DFT results

Si(100)-(2×1), with one H on each dimer atom, reaction AcOH → C2H4O2* (in which the surface's Si-Si bond parts; AcOH = acetic acid), 1.18 nm² cell by ωB97M-V//r2SCAN+rVV10 (remark: r2SCAN+rVV10 missed its lab check on barriers) => surface reaction barrier starting from the adsorbed state 1.67 eV, apparent activation energy relative to the separated reactants 1.24 eV
α-cristobalite SiO2(101) with 4.9 single silanols per nm², reaction O-H* + TiF4 → O-TiF3* + HF (first ligand exchange), 1.63 nm² cell by r2SCAN+rVV10 (remark: this method missed its lab check on barriers) => E_act (adsorbed reactants → TS) 0.76 eV, energy of the transition state with respect to the infinitely separated reactants -0.33 eV, backward activation energy from the adsorbed product complex 0.54 eV, overall energy barrier including desorption (largest rise from any state to a subsequent one) 1.02 eV